Formula  Symmetry  Case  Functional  Remark  Result
wz-ZnO with a cation-site Cd concentration of 8.33%  -  film orientation (0001), -3% biaxial strain, Zn₄₄Cd₄O₄₈ simulation cell, one quasi-random structure  r²SCAN+rVV10  -  density 6.071 g/cm³; effective polar phonon frequency (perpendicular to c) 408 cm-1; effective polar phonon frequency (along c) 421 cm-1
molybdenum  Im3̄m  random substitution of molybdenum by tungsten, 12.0 for every 100 atomic sites of the perfect crystal  DFT-PBEsol  -  density 11.6 g/cm³; volume change from the perfect crystal with as many sites (uncertain by 0.5 points or more) 0.2 %
tetragonal (P42/nmc) Hf0.5Zr0.5O2 with Ba on 6.25% of the cation sites and W on 6.25% of the cation sites  -  stress-free, one quasi-random Hf14Zr14Ba2W2O64 cell  r²SCAN+rVV10  the tetragonal cell is distorted, and is tetragonal only on average  density 8.184 g/cm³; effective polar phonon frequency 223 cm-1
zirconium nitride  Fm3̄m  random substitution of nitrogen by sulfur, defect-to-lattice-site ratio 12.0:100, corresponding to 24% of the nitrogen positions  DFT-PBEsol  -  density 6.92 g/cm³; volume change from the perfect crystal with as many sites (uncertain by 0.5 points or more) 11.2 %
ruthenium  P6₃/mmc  random substitution of ruthenium by molybdenum, 12.0 for every 100 atomic sites of the perfect crystal  DFT-PBEsol  -  density 12.4 g/cm³; volume change from the perfect crystal with as many sites (uncertain by 0.5 points or more) 1.7 %
polar orthorhombic (Pca21) ZrO2 with Eu on 12.5% of the cation sites and compensating vacancies on 3.12% of the O sites  -  stress-free, one quasi-random Zr28Eu4O62 cell  r²SCAN+rVV10  a more distorted form of the stress-free polar phase is lower  density 6.156 g/cm³; effective polar phonon frequency 277 cm-1
tungsten  Im3̄m  random substitution of tungsten by chlorine, 3.0 for every 100 atomic sites of the perfect crystal  DFT-PBEsol  -  density 19.2 g/cm³; volume change from the perfect crystal with as many sites (uncertain by 0.5 points or more) 0.0 %
copper  Fm3̄m  random substitution of copper by argon, 2.9 for every 100 atomic sites of the perfect crystal  DFT-PBEsol  the lattice partly rebuilt itself on relaxing; a cell changed shape, which a film might not allow  density 8.86 g/cm³; volume change from the perfect crystal with as many sites (uncertain by 0.5 points or more) 4.6 %
polar o-HfO₂ co-doped on the cation sublattice with Sr (6.25%) and Mo (6.25%)  -  no applied stress, one SQS realization with cell contents Hf₂₈Sr₂Mo₂O₆₄  r²SCAN+rVV10  -  density 9.845 g/cm³; effective polar phonon frequency 283 cm-1
(Y, Mo) co-doped monoclinic HfO₂ (P21/c) with 6.25% Y and 3.12% Mo on the cation sites  -  no applied stress, one SQS realization with cell contents Hf₂₉Y₂MoO₆₄  r²SCAN+rVV10  -  density 9.742 g/cm³; effective polar phonon frequency 338 cm-1
solid-state Mn₂(C₈H₂₀O₄Sb)₄  -  molecular crystal, space group P1̄, Z = 1 in the primitive cell  rev-vdW-DF2  -  density 1.773 g/cm³
Ir  Fm-3m  randomly placed Sb atoms on Ir sites, 2.9 per 100 lattice sites  DFT-PBEsol  -  density 22.2 g/cm³; volume change from the perfect crystal with as many sites (uncertain by 0.5 points or more) 1.1 %
solid Ti(C11H21Si2)2(NH2) (C11H21Si2 has SMILES C[Si](C)(C)c1cc[c-]([Si](C)(C)C)c1)  -  crystal of discrete molecules packed in P21/c, 4 f.u. in the primitive cell  rev-vdW-DF2  -  density 1.166 g/cm³; lattice constant along the unique axis 16.405 Å
C-doped monoclinic HfO₂ (P21/c) with C on 1.56% of anion sites and charge-compensating vacancies on 1.56% of O sites  -  no applied stress or strain, modeled with a Hf₃₂CO₆₂ cell  r²SCAN+rVV10  -  density 10.121 g/cm³; effective polar phonon frequency 348 cm-1
solid C12H28GeN2S2Te (SMILES CN(C)CC(C)(C)[S][Ge]1([Te-])[S]C(C)(C)C[N+]1(C)C)  -  crystal of discrete molecules packed in P21/c, 4 f.u. in the primitive cell  rev-vdW-DF2  -  density 1.735 g/cm³; lattice constant along the unique axis 19.292 Å
nickel monoaluminide  Pm3̄m  random substitution of aluminum by niobium, 24% of Al sites or 11.8 defects per 100 total sites, initial magnetic moments parallel  DFT-PBEsol  -  density 6.77 g/cm³; volume change from the perfect crystal with as many sites (uncertain by 0.5 points or more) 6.3 %